Formula & Symmetry & System & Theory & Remark & Result \\
\hline
β-trisilicon tetranitride & P6_3/m & selenium atom occupying a nitrogen lattice site (Se_N), charge +2, spin 1/2, on the N site with 3 Si at a mean 1.73 Å, about C3h symmetry, nucleus: Se with 3 Si at 2.25 Å, part of the defect and with the most spin & PBEsol on HSE06 geometries & - & net spin within the atom's Voronoi cell 0.449 electrons \\
amorphous In-Ga-Zn oxide (In:Ga:Zn = 5:1:6) & - & O atom (bonded to 1 Ga and 3 Zn; 3.88 Å from the defect) at interstitial H (charge -1; as H on metal; nearest metals Zn at 1.6 Å, Zn at 1.9 Å, In at 2.0 Å, Zn at 2.2 Å and In at 3.4 Å) & r2SCAN meta-GGA & not checked against measurements; a learned potential made the glass; usually not the lowest form at this charge; without the cell's charged background, about 0.2 eV higher per unit of positive charge; with the core hole its sign may differ & initial-state O 1s core-level shift (CLS) from the mean O binding energy in the defect-free film 0.56 eV; initial-state O 1s core-level shift (CLS) from the same atom's binding energy in the pristine structure 0.02 eV \\
4H-carborundum & P6_3mc & iron atom occupying a carbon lattice site (Fe_C), 4H polytype, quasi-cubic (k) C site, charge +1, 1 unpaired electron, Fe relaxed off the site, like an interstitial beside a vacancy, no free-carrier scattering, averaged over directions & r2SCAN + T-matrix and Boltzmann transport & this method missed its lab check on dopants that give free carriers; the defect's scattering is probably a little low; leaves out scattering by the defect's spin or reorientation; may not be converged in the phonon mesh & defect concentration nd that lowers κL by 10% at room temperature 1.5e+18 cm^-3; defect concentration nd that lowers κL by 50% at room temperature 3.3e+19 cm^-3 \\
non-crystalline In-Zn oxide of metal composition In:Zn = 1:1 & - & Zn atom (neighbours O at 1.90, 1.92 and 2.01 Å; H at 1.66 Å; nearest metal Zn at 2.98 Å; 1.66 Å from the defect) at an O vacancy holding two H (charge +2; as one H on metal and a hydroxyl; the missing O was bonded to 3 In and 1 Zn; nearest metals Zn at 1.8 Å, In at 2.2 Å, In at 2.3 Å, In at 2.8 Å and In at 3.0 Å) & HSE06 ΔSCF on r2SCAN geometries & not checked against measurements; a learned potential made the glass; without the cell's charged background, about 0.2 eV higher per unit of positive charge & Zn 2p core-level binding energy shift relative to the Zn average in the defect-free film 0.95 eV \\
hydroxylated (0001) slab of hexagonal La2O3 bearing 10.0 OH per square nanometer of surface & - & reaction OH* + N2H4 → NHNH2* + H2O (surface group's replacement), 1.20 nm² cell & transition-state theory on rev-vdW-DF2//r2SCAN+rVV10 & not checked against measurements; the barrier may be largely the molecule's release from another site; the products lie above the transition state; the saddle may be that of another motion & log rate (base 10, s⁻¹ per free site) with the gas at 1 Torr as the initial state, at 100 °C -3.6; log rate (base 10, s⁻¹ per free site) with the gas at 1 Torr as the initial state, at 200 °C -2.6; log rate (base 10, s⁻¹ per free site) with the gas at 1 Torr as the initial state, at 300 °C -2.0; log rate (base 10, s⁻¹ per free site) with the gas at 1 Torr as the initial state, at 400 °C -1.5; log10 k_ads→TS (k in s⁻¹) at 100 °C -1.4; log10 k_ads→TS (k in s⁻¹) at 200 °C 1.5 \\
Al(CH3CH(CH2)CH3)3(ads) + CuI(ads) → Al(CH3CH(CH2)CH3)3I(ads) + Cu(ads) on η2-CuAl(001) with mixed Al/Cu termination, axes b < c < a & - & - & r2SCAN+rVV10//rev-vdW-DF2 & this method puts whole depositions too far uphill; a pose with a barely broken bond is lower & reaction energy with each species adsorbed separately 0.85 eV \\
reaction Mo(PF3)* → Mo* + PF3* on Mo/N-terminated β-Mo2N(001) & - & - & harmonic transition-state theory on rev-vdW-DF2 & this method missed its lab check on barriers; further bonds break past the saddle & log10 of the forward rate coefficient in s⁻¹ at 200 °C 10.3; log10 of the forward rate coefficient in s⁻¹ at 300 °C 10.6; log10 of the forward rate coefficient in s⁻¹ at 400 °C 10.8; log10 of the reverse reaction rate per site in s⁻¹ at unit coverages and 300 °C 12.7 \\
H substituting for one Co atom at a depth of 0.1 Å in Co/Si-terminated CoSi(100) & - & H sits at the side of the vacancy, whose formation is included & rev-vdW-DF2 & this method missed its lab check on pure metals; the clean slab may be magnetic & E_f(H_Co) with μ_H = ½ E(H2, g) and μ_Co from ferromagnetic bulk Co 0.47 eV \\